Computed values

According to r2SCAN, MoTc3Al2B4 (space group Pmm2) has a magnetic moment of 0.00 μB per atom. At the r2SCAN+D4 level, GeCN2 (space group R-3m) shows a magnetic moment of 0.00 μB per atom. At the r2SCAN level, SrCu2O4 (space group Cmmm) shows a magnetic moment of 0.00 μB per atom. According to r2SCAN, MgAg8Sb (space group P4/m) has a magnetic moment of 0.00 μB per atom. At the r2SCAN level, TaAu2 (space group Immm) shows a magnetic moment of 0.00 μB per atom. At the PBEsol level, RbHTeO3 (space group P1) shows a magnetic moment of 0.00 μB per atom. According to r2SCAN, LaRuH3 (space group Pm-3m) has a magnetic moment of 0.00 μB per atom. According to r2SCAN, SrTa2V2O11 (space group Cm) has a magnetic moment of 0.00 μB per atom. According to r2SCAN, boron phosphate (space group P2/c) has a magnetic moment of 0.00 μB per atom. At the r2SCAN+rVV10 level, K2HfS2F2 (space group C2/m) shows a magnetic moment of 0.00 μB per atom. According to r2SCAN, double perovskite strontium aluminum tantalate (space group Fm-3m) has a magnetic moment of 0.00 μB per atom. At the PBEsol level, Li3NiNCl (space group Imm2) shows a magnetic moment of 0.00 μB per atom. According to r2SCAN+rVV10, cesium hexachloroniobate(V) (space group R-3) has a magnetic moment of 0.00 μB per atom. At the r2SCAN+rVV10 level, Bi2SCl (space group R-3m) shows a magnetic moment of 0.00 μB per atom. According to r2SCAN, tantalum oxynitride (space group I4_1md) has a magnetic moment of 0.00 μB per atom. According to r2SCAN, Ir6GeP2 (space group Immm) has a magnetic moment of 0.00 μB per atom. According to PBE, KSrTa2O6 (space group P4/mmm) has a magnetic moment of 0.00 μB per atom. At the r2SCAN level, iodine monobromide (space group Cmcm) shows a magnetic moment of 0.00 μB per atom. According to r2SCAN, Cs2Pb2O3 (space group R3m) has a magnetic moment of 0.00 μB per atom. At the r2SCAN level, IrBe2Zn (space group Fm-3m) shows a magnetic moment of 0.00 μB per atom. At the r2SCAN level, Mg2AlB4 (space group Immm) shows a magnetic moment of 0.00 μB per atom. At the PBE level, TiRhZn (space group P4/mmm) shows a magnetic moment of 0.00 μB per atom. According to r2SCAN, Ba2Pd (space group I4/mmm) has a magnetic moment of 0.00 μB per atom. According to r2SCAN+rVV10, SrZrP2 (space group R-3m) has a magnetic moment of 0.00 μB per atom. At the r2SCAN level, mercury(II) thiocyanate (space group C2/m) shows a magnetic moment of 0.00 μB per atom. At the r2SCAN+rVV10 level, Li2CeBr4Cl2 (space group C2/m) shows a magnetic moment of 0.00 μB per atom. According to r2SCAN+rVV10, Rb2(OH)Br (space group P2_1/m) has a magnetic moment of 0.00 μB per atom. At the r2SCAN+D4 level, TaI2BrF6 (space group P1) shows a magnetic moment of 0.00 μB per atom. At the optB86b-vdW level, Bi2TeI (space group R-3m) shows a magnetic moment of 0.00 μB per atom. At the r2SCAN level, Ba2CuPdF2 (space group R3m) shows a magnetic moment of 0.00 μB per atom. At the r2SCAN level, B33 ZrNi (space group Cmcm) shows a magnetic moment of 0.00 μB per atom. According to HSE06, arsenic dioxide (space group Pnma) has a magnetic moment of 0.00 μB per atom.